DFT results

Al3RhRu2 in Cmmm was studied in DFT-r2SCAN, where its permittivity at 633 nm (ε1) equals 0.03 and its permittivity at 633 nm (ε2) equals 6.4.
Within DFT-r2SCAN, Fe4MgRh5 in P4/mmm is found to have a permittivity at 633 nm (ε1) of 5.0 and a permittivity at 633 nm (ε2) of 30.
GePd7Sb2 in I4/mmm was studied in DFT-r2SCAN, where its reflectance (450 nm) equals 55 %, its reflectance (550 nm) equals 62 %, its reflectance (633 nm) equals 63 % and its reflectance (650 nm) equals 63 %.
Within DFT-r2SCAN, Na2O7Se2 in P-1 is found to have a hole mass (at 17° from [10−1]) of 5.7 m_e, a hole mass (at 2° from [111]) of 9.8 m_e and a hole mass (at 9° from [1−10]) of 23 m_e.
Within DFT-r2SCAN, Al8Fe4Sr in I4/mmm is found to have a permittivity at 633 nm (ε1) of 2.4 and a permittivity at 633 nm (ε2) of 17.
Within DFT-r2SCAN, LiZn(SO4)F in Pnma is found to have a mean electron effective mass of 0.53 electron masses.
Within r2SCAN+rVV10, ZnIn6Sb2 in P-62m is found to have a unscreened plasma energy of free electrons of 5.40 eV, a least unscreened plasma energy over polarisations of 5.07 eV, a lowest plasmon of 11.94 eV, a plasmonic quality −ε1/ε2 at 633 nm of 0.81, a sunlight absorbed by an opaque piece of 23 % and a daylight through a 10 nm film of 10 %.
Within r2SCAN+rVV10, C9H8ClNO3 in P-1 is found to have a nearest neighbours (C–Cl) of 1.74 Å.
BaFeMo2O8 in C2/m was studied in r2SCAN+U shifted to the HSE06 gap, where its refractive index at 589 nm (at 13° from c) equals 2.04, its refractive index at 589 nm (along b) equals 2.06 and its refractive index at 589 nm (at 13° from a) equals 2.10.
Within r2SCAN+rVV10, MnSTe in P3m1 is found to have a states at Fermi level with spin-orbit coupling of 0.34 per eV per atom.
Within DFT-r2SCAN, BiBr6CsNa2 in R3 is found to have a r2SCAN gap without the coupling of 3.91 eV.
Within r2SCAN+rVV10 shifted to the HSE06 gap, Cl4ErK in C2/c is found to have a refractive index at 589 nm (at 5° from c) of 1.64, a refractive index at 589 nm (nearly perpendicular to the bc plane) of 1.65 and a refractive index at 589 nm (along b) of 1.66.
RhPtGa2 in P4/mmm was studied in DFT-r2SCAN, where its interband ε2 (0.5 eV) equals 24, its interband ε2 (0.75 eV) equals 15, its interband ε2 (1 eV) equals 21, its interband ε2 (1.25 eV) equals 15, its interband ε2 (1.5 eV) equals 13 and its interband ε2 (2 eV) equals 12.
La3S2Te in P-3m1 was studied in r2SCAN+rVV10, where its formation energy equals -2.2 eV per atom.
Within r2SCAN+rVV10, Y8NTe4Se3 in R-3m is found to have an interband ε2 (3 eV) of 4.9 and an interband ε2 (5 eV) of 8.2.
K4O10U3 in Cmmm was studied in r2SCAN+U, where its nearest neighbours (U–O) equals 1.95 Å and its nearest neighbours (K–O) equals 2.65 Å.
AgPbF6 in P-1 was studied in r2SCAN shifted to the HSE06 gap, where its refractive index at long wavelengths equals 1.71, its electronic permittivity equals 2.94, its refractive index at 589 nm equals 1.79, its birefringence at long wavelengths equals 0.130, its birefringence at 589 nm equals 0.165 and its Abbe number equals 8.4.
Within DFT-HSE06, As2BiO8Tl3 in P-3m1 is found to have a calculated band gap of 3.8 eV.
Within DFT-r2SCAN, Sc5Pd4Sn in P4/mmm is found to have an electrons per atom (filled shells, Sn 5p) of 3.1 and a band centre from the Fermi level (filled shells, Sn 5p) of -3.12 eV.
Within r2SCAN+rVV10, Sr2CaInO in P4/mmm is found to have a mean interband ε2 from 800 to 2500 nm of 3.9.
Within r2SCAN+U, K2CoP4O12 in Cc is found to have an electron density of states mass of 14 m_e, an effective density of conduction states at 300 K of 1.3e+21 per cm³, a distance to the next conduction band of its spin of 0.00 eV, a distance to the conduction bottom of the other spin of 1.11 eV, a hole mass of 17 m_e and a hole density of states mass of 6.2 m_e.
CuNiRhZr in Pmmm was studied in DFT-r2SCAN, where its shear modulus equals 80.0 GPa, its Young's modulus equals 210 GPa, its Poisson ratio equals 0.31, its density equals 9.37 g/cm³, its hydrostatic bulk modulus equals 185 GPa and its universal anisotropy index equals 0.32.
Within DFT-r2SCAN, AuY5Zn2 in I4/mcm is found to have a colour CIELAB (L*) of 81, a colour CIELAB (a*) of 1, a colour CIELAB (b*) of 8 and a colour CIELAB (C*) of 8.
Within DFT-r2SCAN, CeCrHN2 in P4/mmm is found to have an energy above hull of 14 meV/atom, a cohesive energy of 4.93 eV/atom and a density of 7.13 g/cm³.
CGeSc4Si in Cmcm was studied in DFT-r2SCAN (remark: metallic, and in good metals electrons carry most of the heat), where its bulk over shear modulus equals 1.44, its longitudinal sound speed equals 7.18 km/s, its transverse sound speed equals 4.31 km/s, its mean sound speed equals 4.77 km/s, its Debye temperature equals 533 K and its minimum lattice thermal conductivity equals 1.2 W/(m K).
BiKO8S2 in R32 was studied in r2SCAN shifted to the HSE06 gap, where its onset of direct absorption at 1 per μm equals 5.92 eV, its calculated onset above band gap equals 0.03 eV, its onset of direct absorption at 10 per μm equals 5.93 eV, its direct absorption at 589 nm equals 0.00 per μm and its efficiency of an ideal solar cell 0.5 μm thick by direct absorption equals 0.0 %.
C30H18N6O4S12 in P-1 was studied in r2SCAN+rVV10 shifted to the HSE06 gap, where its refractive index at 589 nm (along b) equals 1.86, its refractive index at 589 nm (at 6° from c) equals 2.30 and its refractive index at 589 nm (nearly perpendicular to the bc plane) equals 3.19.
Within DFT-r2SCAN, As3O13Sr5 in P63/m is found to have an electrons per atom (filled shells, As 4s) of 0.5, a band centre from the valence band top (filled shells, As 4s) of -7.42 eV, an electrons per atom (filled shells, As 4p) of 1.2, a band centre from the valence band top (filled shells, As 4p) of -3.99 eV, an electrons per atom (filled shells, O 2p) of 5.1 and a band centre from the valence band top (filled shells, O 2p) of -1.64 eV.
SrMnB2O5 in Pbca was studied in r2SCAN+U, where its nearest neighbours (B–O) equals 1.36 Å, its nearest neighbours (Mn–O) equals 2.17 Å and its nearest neighbours (Sr–O) equals 2.52 Å.
C2LiO6Pr in C2/c was studied in r2SCAN shifted to the HSE06 gap (remark: 4f levels left out), where its onset of direct absorption at 1 per μm equals 7.01 eV, its calculated onset above band gap equals 0.24 eV, its onset of direct absorption at 10 per μm equals 7.57 eV, its direct absorption at 589 nm equals 0.00 per μm and its efficiency of an ideal solar cell 0.5 μm thick by direct absorption equals 0.0 %.
Within DFT-r2SCAN, AuCrSe4 in P2/m is found to have a hole mass (at 3° from the normal to the bc plane) of 0.34 m_e, a hole mass (along b) of 0.63 m_e and a hole mass (at 3° from c) of 0.81 m_e.
Within DFT-r2SCAN, AuMn2Pd6 in Fmmm is found to have a shear modulus of 51.4 GPa, a Young's modulus of 139 GPa, a Poisson ratio of 0.35, a density of 11.5 g/cm³, a hydrostatic bulk modulus of 159 GPa and a universal anisotropy index of 2.0.